Simulation summary

Al3As5B2 in Imm2, No. 44, +3% (100) biaxial strain by PET-MAD-S 1.6+D3(BJ) (machine-learned potential) (remark: without LO-TO splitting) → highest zone-center phonon frequency 568 cm-1
CuS3SrY in Cmcm, No. 63 by DFT (PBEsol) → static dielectric constant 15.2
F3HSi in Cmc21, No. 36, at 6 GPa by HSE06+D3 → volume 10.7 Å³/atom
Ge2Sn3S7Se3 in P3m1 by HSE06+D3(BJ) → calculated smallest direct gap 1.453 eV, hole mass (harmonic mean over directions) 0.494 m_e
ordered Si0.5Ge0.125Sn0.375 in Pmm2, No. 25, +0.8% (010) biaxial strain by DFT (PBEsol) → volume 25.5 Å³/atom
AsAu in P-3m1, No. 164, using the PtAs cell parameters by SCAN → calculated band gap 0.00 eV
Cu2Ga3 in P-3m1, No. 164 by DFT (r2SCAN) → volume 14.9 Å³/atom
Ta2TiMo9 in Immm by OFR2 → volume 15.7 Å³/atom
CN4Sn2 in Aea2, No. 41 by DFT (r2SCAN) → calculated smallest direct gap 2.183 eV
Rh4W in I4/mmm, No. 139 by DFT (PBEsol) → density of states within about 0.2 eV of the Fermi level 1.037 states/eV per atom
Al2GaInN4 in R-3m, No. 166, under uniaxial strain of -3% in the [0001] direction by DFT (r2SCAN) → calculated smallest direct gap 3.171 eV
Y6Co4NiPd in I4/mmm, +2.4% uniaxial strain along [100] by DFT (r2SCAN) → net magnetic moment 0.19 μB/atom